Calculated properties

Formula & System & Theory & Remark & Result \\
\hline
Sr5Ti4O13 member of the Ruddlesden-Popper homologous series & (001) film at -0.5% biaxial strain, space group Ccce & r2SCAN+rVV10 & not checked against measurements & average bond length dav of Sr 2.704 Å; smallest nearest-neighbor distance around Sr 2.478 Å; CN_eff(Sr) 10.5; maximum displacement of strontium atoms from their ideal sites 0.02 Å; average bond length dav of Ti 1.947 Å; smallest nearest-neighbor distance around Ti 1.937 Å \\
perovskite SrTiO3 with 1 La for Sr and 1 Al for Ti in 4 formula units & lowest arrangement found, (111) film at 0% biaxial strain, space group P1 & r2SCAN+rVV10 & not checked against measurements; for one orientation of the dopants & average bond length dav of Sr 2.712 Å; smallest nearest-neighbor distance around Sr 2.595 Å; CN_eff(Sr) 11.3; maximum displacement of strontium atoms from their ideal sites 0.08 Å; average bond length dav of La 2.668 Å; smallest nearest-neighbor distance around La 2.549 Å \\
perovskite SrSnO3 & (001) film at -3% biaxial strain, space group I4/mcm & r2SCAN+rVV10 & not checked against measurements & average bond length dav of Sr 2.680 Å; smallest nearest-neighbor distance around Sr 2.562 Å; CN_eff(Sr) 8.9; maximum displacement of strontium atoms from their ideal sites 0.00 Å; average bond length dav of Sn 2.034 Å; smallest nearest-neighbor distance around Sn 2.014 Å \\
perovskite SrTiO3 with 1 Zn for Ti and 2 Ta for Ti in 8 formula units & lowest arrangement found, stress-free, space group P1 & r2SCAN+rVV10 & not checked against measurements; its symmetry isn't settled & average bond length dav of Sr 2.735 Å; smallest nearest-neighbor distance around Sr 2.569 Å; CN_eff(Sr) 10.9; maximum displacement of strontium atoms from their ideal sites 0.18 Å; average bond length dav of Ti 1.947 Å; smallest nearest-neighbor distance around Ti 1.849 Å \\
Sn-substituted perovskite SrTiO3 (2 Sn on Ti sites per 8 formula units) & one quasi-random cell, stress-free, space group Cmc21 & r2SCAN+rVV10 & not checked against measurements; its symmetry isn't settled & average bond length dav of Sr 2.723 Å; smallest nearest-neighbor distance around Sr 2.480 Å; CN_eff(Sr) 10.6; maximum displacement of strontium atoms from their ideal sites 0.13 Å; average bond length dav of Sn 2.033 Å; smallest nearest-neighbor distance around Sn 2.008 Å \\
perovskite-phase SrTiO3 with 1 calcium substituted for titanium and 1 oxygen vacancy for every 8 formula units & relaxed to zero stress, lowest-energy configuration sampled, SG P1 & r2SCAN+rVV10 & not checked against measurements & average bond length dav of Sr 2.727 Å; smallest nearest-neighbor distance around Sr 2.501 Å; CN_eff(Sr) 10.3; maximum displacement of strontium atoms from their ideal sites 0.19 Å; average bond length dav of Ti 1.936 Å; smallest nearest-neighbor distance around Ti 1.740 Å \\
perovskite SrTiO3 with 1 Ce for Ti in 4 formula units & stress-free, space group P1 & r2SCAN+rVV10 & not checked against measurements & average bond length dav of Sr 2.711 Å; smallest nearest-neighbor distance around Sr 2.494 Å; CN_eff(Sr) 9.3; maximum displacement of strontium atoms from their ideal sites 0.25 Å; average bond length dav of Ce 2.200 Å; smallest nearest-neighbor distance around Ce 2.174 Å \\
coherent, periodic (110) multilayer of perovskite-phase SrTiO3 and BaZrO3 & 1 and 1 cation planes in turn, stress-free, space group Fmm2 & r2SCAN+rVV10 & not checked against measurements & average bond length dav of Sr 2.791 Å; smallest nearest-neighbor distance around Sr 2.653 Å; CN_eff(Sr) 10.3; maximum displacement of strontium atoms from their ideal sites 0.27 Å; average bond length dav of Ba 2.870 Å; smallest nearest-neighbor distance around Ba 2.741 Å \\
Sr4Zr3O10 member of the Ruddlesden-Popper homologous series & P21/c phase, no external stress & r2SCAN+rVV10 & not checked against measurements; the Ruddlesden-Popper cell can't hold tilts that may lower it & average bond length dav of Sr 2.635 Å; smallest nearest-neighbor distance around Sr 2.430 Å; CN_eff(Sr) 7; maximum displacement of strontium atoms from their ideal sites 0.19 Å; average bond length dav of Zr 2.095 Å; smallest nearest-neighbor distance around Zr 2.082 Å \\
SrTiO3 perovskite & (111) epitaxial film at a biaxial misfit strain of -3%, C2/m phase & r2SCAN+rVV10 & not checked against measurements & average bond length dav of Sr 2.686 Å; smallest nearest-neighbor distance around Sr 2.561 Å; CN_eff(Sr) 11.2; maximum displacement of strontium atoms from their ideal sites 0.02 Å; average bond length dav of Ti 1.930 Å; smallest nearest-neighbor distance around Ti 1.923 Å \\
Sr- and O-deficient SrTiO3 perovskite (1 V_Sr and 1 V_O in 4 formula units) & relaxed to zero stress, lowest-energy configuration sampled, SG P1 & r2SCAN+rVV10 & not checked against measurements & average bond length dav of Sr 2.623 Å; smallest nearest-neighbor distance around Sr 2.489 Å; CN_eff(Sr) 9.1; maximum displacement of strontium atoms from their ideal sites 0.41 Å; average bond length dav of Ti 1.892 Å; smallest nearest-neighbor distance around Ti 1.812 Å \\
SrHfO3 in its ilmenite form & R-3 phase, no external stress & r2SCAN+rVV10 & not checked against measurements; the ilmenite-type cell's phonons weren't tested & average bond length dav of Sr 2.507 Å; CN_eff(Sr) 5.8; average bond length dav of Hf 2.092 Å; CN_eff(Hf) 5.9 \\
Y-doped SrTiO3 perovskite with 1 Y on Ti sites and 1 interstitial hydrogen per 4 f.u. & relaxed to zero stress, lowest-energy configuration sampled, SG P1 & r2SCAN+rVV10 & not checked against measurements & average bond length dav of Sr 2.720 Å; smallest nearest-neighbor distance around Sr 2.525 Å; CN_eff(Sr) 9.8; maximum displacement of strontium atoms from their ideal sites 0.33 Å; average bond length dav of Ti 1.932 Å; smallest nearest-neighbor distance around Ti 1.816 Å \\
Ca-substituted perovskite SrTiO3 (1 Ca on Sr sites per 8 formula units) & P1, fully optimized at zero pressure & r2SCAN+rVV10 & not checked against measurements & average bond length dav of Sr 2.718 Å; smallest nearest-neighbor distance around Sr 2.563 Å; CN_eff(Sr) 11.1; maximum displacement of strontium atoms from their ideal sites 0.06 Å; average bond length dav of Ca 2.660 Å; smallest nearest-neighbor distance around Ca 2.470 Å \\
Sr2TiO4 member of the Ruddlesden-Popper homologous series & (001) epitaxial film at a biaxial misfit strain of -2%, I4/mmm phase & r2SCAN+rVV10 & not checked against measurements & average bond length dav of Sr 2.646 Å; smallest nearest-neighbor distance around Sr 2.484 Å; CN_eff(Sr) 8.8; maximum displacement of strontium atoms from their ideal sites 0.05 Å; average bond length dav of Ti 1.928 Å; smallest nearest-neighbor distance around Ti 1.899 Å \\
SrTiO3 perovskite & coherent (001) epitaxy on LaNiO3, no misfit relaxation, film symmetry I4cm & r2SCAN+rVV10 & not checked against measurements & average bond length dav of Sr 2.693 Å; smallest nearest-neighbor distance around Sr 2.546 Å; CN_eff(Sr) 10.9; maximum displacement of strontium atoms from their ideal sites 0.07 Å; average bond length dav of Ti 1.929 Å; smallest nearest-neighbor distance around Ti 1.875 Å \\